SrCu2SiS4 (space group P3121), partner: Ag(111)
functional: r2SCAN+rVV10
DFT (r2SCAN+rVV10) work of adhesion to the silver (111) surface: 0.54 J m-2
wetting ratio Wad/2γ with Ag(111) (r²SCAN+rVV10): 0.23
γ_int with Ag(111) (r²SCAN+rVV10): 1.30 J m-2

SrGaGeN₃ (space group P2₁), partner: Ag(111)
functional: r2SCAN+rVV10
DFT (r2SCAN+rVV10) work of adhesion to the silver (111) surface: 0.93 J m-2

Sr₃Cu₂Al₂O₅S₂ (space group I4/mmm), partner: Ag(111)
functional: r2SCAN+rVV10
DFT (r2SCAN+rVV10) work of adhesion to the silver (111) surface: 0.85 J m-2
wetting ratio Wad/2γ with Ag(111) (r²SCAN+rVV10): 0.36
γ_int with Ag(111) (r²SCAN+rVV10): 1.48 J m-2